When the ReCl5···H2O2 precursor complex on the gas-phase protolysis pathway to Re(OOH)Cl4 + HCl (triplet) is calculated with ωB97X-D3(BJ), the S_rel (298 K, 1 bar, separated reactants as zero) is -156.5 J/(mol K), the Hirshfeld fragment charge (first reactant) is -0.15 e and the α minus β electron population on the first reactant's atoms is 1.99.

We ran HSE06 ΔSCF on r2SCAN+rVV10 geometries on a surface O atom (bonded to H and In, and to Pt of the adsorbate; level with the adsorbate-free surface's top heavy atom) beside intact adsorbed Pt(MeCp)Me3 on a-InGaZnO4 with OH coverage of 6.9 nm⁻² (coverage 0.86 per nm²) (remark: its lab check passed, but had no case like this; one small patch, and a learned potential made the glass; the surface is metastable, as it has a lower form; partly dissociated, with a bond stretched by over 18%; a bond of the surface opens) and found that its binding energy Eb of the oxygen 1s level with respect to the vacuum level of the surface without adsorbates (calibrated to one measured line) is 535.88 eV and its O 1s relative binding energy (substrate line set to zero) is 1.34 eV.

When the reaction Ir(EtCp)(chd)* → Ir(cyclo[CH2CHCHCHCHCH])(EtCp)* + H* on Ir(211) (chd: 1,3-cyclohexadiene) is calculated with harmonic transition-state theory on r2SCAN+rVV10//rev-vdW-DF2 (remark: the same calculation in rev-vdW-DF2 missed its lab check on barriers; an adsorbate's ring lies on the surface, and has nearly left its metal; DFT didn't follow the whole path), the log10 k_fwd (s⁻¹) at 200 °C is 11.1, the log10 k_fwd (s⁻¹) at 300 °C is 11.4, the log10 k_fwd (s⁻¹) at 400 °C is 11.6 and the log10 kb (s⁻¹ per site, unit coverages) at 300 °C is -2.3.

We ran r2SCAN+rVV10 on wurtzite AlN with 8.33% Mg and 8.33% Si on the cation sublattice ((0001) film at +2% biaxial strain, one quasi-random Al40Mg4Si4N48 cell, lowest unconstrained path found for polarization reversal in 48 formula units) (remark: not checked against measurements) and found that its energy barrier to polarisation reversal, ΔEb is 76.1 meV per formula unit.

When a helium interstitial defect (He_i) in orthorhombic Ir1 Si1 [Pnma] (under 1 bar of He, if no compound forms) is calculated with r2SCAN meta-GGA (remark: not checked against measurements), the common logarithm of the equilibrium He-to-host atom ratio in solid solution at 100 °C is -54.7, the common logarithm of the equilibrium He-to-host atom ratio in solid solution at 400 °C is -33.4 and the common logarithm of the equilibrium He-to-host atom ratio in solid solution at 800 °C is -23.5.

We ran HISS on a magnesium–cadmium defect pair (Mg_Ga–Cd_Ga) in hexagonal GaN (net spin 2 μB at charge 0 and 1 μB at charge -1) (remark: such values missed their lab check) and found that its structural relaxation energy of the q = 0 state from the atomic positions of the q = -1 state is 0.46 eV, its HR factor, q = 0, starting at the q = -1 geometry is 11, its effective phonon frequency ħΩ for charge state 0 in the 0/-1 configuration coordinate diagram is 32 meV, its structural relaxation energy of the q = -1 state from the atomic positions of the q = 0 state is 0.61 eV, its HR factor, q = -1, starting at the q = 0 geometry is 14 and its effective phonon frequency ħΩ for charge state -1 in the 0/-1 configuration coordinate diagram is 38 meV.

When a single Co adatom on monolayer WSe2 under 1.5% of biaxial tension is calculated with DFT (PBEsol) (remark: the same calculation in r2SCAN+rVV10 missed its lab check on barriers; the adatom is metastable, as it's lower once it enters or rearranges the surface; it may sink or react before it hops), the adatom migration barrier for hopping in the most favorable direction is 1.005 eV.

We ran r2SCAN meta-GGA on a Ga atom (bonded to 4 O; 3.84 Å from the defect) at interstitial H (charge +1; as a hydroxyl; nearest metals Ga at 2.5 Å, Ga at 2.6 Å, In at 2.7 Å, Ga at 3.2 Å and Ga at 3.4 Å) in a-InGaO (In:Ga = 1:5) (remark: such values missed their lab check; a learned potential made the glass; includes a lasting rearrangement of the glass) and found that its ⁷¹Ga quadrupole coupling C_Q (eQV_zz/h) is -14.3 MHz and its EFG asymmetry parameter η is 0.66.

When an ordered monolayer of the thiol C6HF5S (R-SH → RS* + H*, R = pentafluorophenyl, H* on a surface anion) on pristine AlN(10-10) (3.24 molecules per nm², 2 per cell) is calculated with rev-vdW-DF2 (remark: this kind of calculation missed its lab check), the monolayer thickness (top atom of the uncoated surface to top atom of the molecules, excluding H) is 5.8 Å.

We ran HSE06 ΔSCF on r2SCAN+rVV10 geometries on an O atom (in ClHO2V; bonded to H and V; accepting an H bond from O, donating an H bond to O) of the adsorbed product of the step O-VOCl2* + H2O → O-VOCl(OH)* + HCl (earlier: VOCl3 binds at O-H and loses Cl as HCl) on α-cristobalite SiO2(101) with 4.9 Q³ silanols/nm² (coverage 0.61 per nm²) (remark: its lab check passed, but had no case like this; the product may have lower forms) and found that its binding energy Eb of the oxygen 1s level with respect to the vacuum level of the surface without adsorbates (calibrated to one measured line) is 537.83 eV and its O 1s relative binding energy (substrate line set to zero) is -0.12 eV.

When In-for-Ti substitution in amorphous Ti38B25N37 (mean over sites) is calculated with r2SCAN meta-GGA (remark: not checked against measurements; a learned potential made the glass; only 1 site gave a value; sites were chosen for an easy hop of the host's atom), the attractive interaction energy with a neighbouring Ti vacancy (negative if repulsive) is -0.03 eV and the activation energy offset from titanium self-diffusion by vacancy hopping (migration energy difference minus vacancy binding energy) is -1.36 eV.

We ran ωB97X-D3(BJ) on the gas-phase oxidative addition Ir(EtCp)(CO) + SiH2Cl2 → Ir(SiH2Cl)(EtCp)Cl(CO) and found that its net charge on the Ir atom in reactant 1 by Hirshfeld partitioning is 0.02 e, its Si–Cl bond length (reacting bond, second reactant) is 2.04 Å, its Si-Cl Mayer BO (reacting bond, reactant 2) is 1.18 and its Hirshfeld partial charge on the Si atom of the second reactant is 0.35 e.